{"formula": "a shorted capacitor of polar (Pca21) Hf0.5Zr0.5O2 (111) between Ru(0001) electrodes", "case": "6 cation planes thick, ordered alloy, at +1% biaxial strain, hcp Ru strained to fit the film, abrupt single-domain model, polarization counted from cubic fluorite", "xc": "LDA on r2SCAN+rVV10 geometries", "remark": "the same calculation in r2SCAN+rVV10 missed its lab check; includes any change in the interface's bonding", "ΔφBn on switching P from pointing toward the electrode to pointing away from it [eV]": -0.18}
{"formula": "loss of one H atom from adsorbed CH2 to the Ir(111) surface, leaving CH* and H*", "xc": "r2SCAN+rVV10//rev-vdW-DF2", "remark": "not checked against measurements", "ΔrE for separately adsorbed species [eV]": -0.85}
{"formula": "gaseous RuF4", "case": "10 Pa in 100 Pa of N2", "xc": "unimolecular rate theory on ωB97M-V//PBE0-D3(BJ)", "remark": "this method missed its lab check on main-group rates", "log10(k_max / s⁻¹) for total one-step unimolecular decomposition at 100 °C, with k_max an upper bound": -28.7, "log10(k_max / s⁻¹) for total one-step unimolecular decomposition at 200 °C, with k_max an upper bound": -19.6, "log10(k_max / s⁻¹) for total one-step unimolecular decomposition at 300 °C, with k_max an upper bound": -13.8, "log10(k_max / s⁻¹) for total one-step unimolecular decomposition at 400 °C, with k_max an upper bound": -9.8, "conservative (lower-bound) decomposition temperature, total one-step unimolecular rate of 0.01 s⁻¹ [°C]": 780}
{"formula": "gas-phase reaction InH2(SH) → InH2 + SH", "xc": "ωB97M(2)//PBE0-D3(BJ)", "remark": "not checked against measurements", "ΔH_diss(298 K) of the bond [kJ/mol]": 334.1}
{"formula": "4H-SiC", "sg": "P63mc", "case": "B on Si's site next to a vacancy of C, 4H polytype, charge 0, spin 1/2, on the hexagonal site of C and the quasi-cubic site of Si, about Cs symmetry, nucleus: C with 4 Si at 1.88 to 1.89 Å, 4.83 Å from the atom with the most spin, mean of 2 alike", "xc": "r2SCAN on HSE06 geometries", "remark": "in a test radical the isotropic part was over 25% off the all-electron value", "A_iso(¹³C) [MHz]": 29.2, "¹³C anisotropic hyperfine parameter b (A∥ = a + 2b) [MHz]": 2.88}
{"formula": "single O atom inserted into amorphous Ti35Si22N43", "case": "in one cell, at the highest saddle of the easiest endless path, with nearby atoms Si 1.83, Ti 1.94, Ti 2.04, Ti 2.13 Å away, without zero-point energy", "xc": "PBEsol on rescaled r2SCAN geometries", "remark": "not checked against measurements; for H in metallic glasses such barriers are mostly above the measured ones; a learned potential made the glass", "activation energy for permeation per atom relative to triplet O2 gas [eV]": -1.78, "diffusion energy barrier [eV]": 2.00}
{"formula": "hydroxyl-covered monoclinic HfO2(-111) with OH densities of 2.3 nm⁻² (terminal) and 2.3 nm⁻² (bridging)", "case": "surface O atom (bonded to O and 3 Hf; 1.3 Å below the adsorbate-free surface's top heavy atom) beside reacted XeF2 (split into Xe (on Hf) and 2 × F (on Hf)), adsorbate coverage of 0.76 per nm²", "xc": "r2SCAN on r2SCAN+rVV10 geometries", "remark": "other products may be lower", "O Bader charge (ground state) [e]": -0.71}
{"formula": "the gas-phase addition MoOF4 + NH3 → Mo(NH2)(OH)F4", "xc": "transition-state theory with Eckart tunneling on CCSD(T)//ωB97X-D3(BJ) (ωB97X-V for some structures)", "remark": "not checked against measurements; may be far slower at low pressure; its basis overbinds saddles with such heavy atoms, so the barrier is probably too low", "log10 of the high-pressure-limit rate constant (cm³ molecule⁻¹ s⁻¹) at 100 °C": -35.1, "log10 of the high-pressure-limit rate constant (cm³ molecule⁻¹ s⁻¹) at 200 °C": -30.5, "log10 of the high-pressure-limit rate constant (cm³ molecule⁻¹ s⁻¹) at 300 °C": -27.5, "log10 of the high-pressure-limit rate constant (cm³ molecule⁻¹ s⁻¹) at 400 °C": -25.3}
{"formula": "short-circuited Mo(110)/Hf0.5Zr0.5O2(001)/Mo(110) capacitor with a polar Pca2_1 film", "case": "8 cation planes thick, ordered alloy, bcc Mo strained to fit the film, abrupt single-domain model, polarization counted from cubic fluorite, with Ti in place of all the outermost cations at its top interface, at the bottom electrode", "xc": "TASK on r2SCAN+rVV10 geometries", "remark": "the same calculation in r2SCAN+rVV10 missed its lab check; includes any change in the interface's bonding", "ΔφBn on switching P from pointing toward the electrode to pointing away from it [eV]": 0.29}
{"formula": "orthorhombic LaPt", "sg": "Cmcm, orthorhombic", "case": "monocrystalline with (011) top facet, current flow along [100], zero surface specularity", "xc": "r2SCAN + a Boltzmann size-effect model", "remark": "not checked against measurements; its bulk resistivity comes from a calculation that missed its lab check", "ρ(295 K) of a square wire, w = h = 5 nm [μΩ-cm]": 38.2, "ρ(295 K) of a square wire, w = h = 10 nm [μΩ-cm]": 28.4, "ρ(295 K) of a square wire, w = h = 20 nm [μΩ-cm]": 23.6}
{"formula": "gas-phase dissociative ionization e⁻ + AlHMe2 → AlHMe + CH3⁺ + 2 e⁻", "xc": "ωB97M-V//ωB97X-D3(BJ)", "remark": "not checked against measurements", "thermodynamic threshold (T = 0 K) [eV]": 13.36}
{"formula": "gas-phase reaction In(iPr-fmd)3 + NH3 → In(NH2)(iPr-fmd)2 + HiPr-fmd", "case": "iPr-fmd: N,N'-diisopropylformamidinato", "xc": "ωB97M(2)//PBE0-D3(BJ)", "remark": "not checked against measurements", "298 K reaction enthalpy [kJ/mol]": 84.5}
{"formula": "Ru(0001) (clean surface)", "case": "Mo atom (in Cl4Mo; bonded to 4 Cl, and to Ru of the surface) of the adsorbed product of the step MoCl5 → MoCl4* + Cl*, adsorbate coverage of 0.99 per nm²", "xc": "r2SCAN ΔSCF on r2SCAN+rVV10 geometries", "remark": "its lab check passed, but had no case like this; its calibration, in a metal, may not carry over; the product may have lower forms; about the mean of a spin-split line; less sure for a transition metal in a compound", "binding energy Eb of the molybdenum 3d5/2 level with respect to the Fermi energy after calibration to one experimental line [eV]": 228.25}
{"formula": "amorphous In-Ga-Zn oxide (In:Ga:Zn = 2:1:1)", "case": "O atom (bonded to 3 In; 3.22 Å from the defect) at an O vacancy (charge +2; the missing O was bonded to 2 In and 1 Zn; nearest metals In at 2.5 Å, In at 2.5 Å, Zn at 2.6 Å, Ga at 2.7 Å and Ga at 3.4 Å)", "xc": "HSE06 on r2SCAN geometries", "remark": "such values missed their lab check; a learned potential made the glass", "oxygen-17 quadrupolar coupling C_Q [MHz]": 5.90}
{"formula": "S segregant at the O-terminated Rh(111)/SiO2(0001) coincidence interface (SiO2 as α-quartz)", "case": "lowest-energy site, one solute atom per 0.81 nm², 13:4 surface unit cell match, twist angle 13.9°, SiO2 strain -1.5% and -1.5%", "xc": "r2SCAN", "remark": "an idealized interface, with no sites tried inside the SiO2", "nearest Rh neighbour distance from the S solute [Å]": 2.31, "Bader charge of solute S [e]": -0.33, "Voronoi volume of the S solute [Å3]": 15.8}
{"formula": "solution-phase Si-Si bond oxidation of SiH2(SiH3)-SiH3 (Si cluster model, oxidizer: H2O2, solvent: water)", "case": "microsolvated by 3 additional H2O, etchant at 1 M, multistep oxidative route, not the lowest identified", "xc": "LC-ωPBE-D3(BJ)/SMD//B3LYP-D4", "remark": "this method missed its lab check", "Δ‡G at 25 °C (greatest increase from the reactants or any preceding local minimum) [kJ/mol]": 162.5}